Computed values

Li2AlF5 in #63 by DFT (r2SCAN) => electron effective mass along a 0.65 m_e, c-axis electron effective mass 0.70 m_e, effective mass of electrons along the crystallographic b axis 0.70 m_e
Pu3PN3 in R-3 by hybrid DFT (HSE06) => calculated band-gap energy 0.8 eV
Sr3CaPt in #15 by r2SCAN+rVV10 => DOS(EF) (with SOC) 0.56 per eV per atom
AgAl3 in #59 by DFT (r2SCAN) => C_abs/V of a small sphere in water (400–700 nm) 4.8 μm²/μm³, C_abs/V of a small sphere in water (700–1350 nm) 1.5 μm²/μm³